Calculated properties

We ran HSE06 on the (110) surface plane of Ge₅Si in C2/m, no. 12 (film thickness: 7.6 Å, termination: H) and found that its slab thickness between the outermost non-H nuclei is 7.067 Å and its closest contact distance among atoms other than hydrogen is 2.386 Å.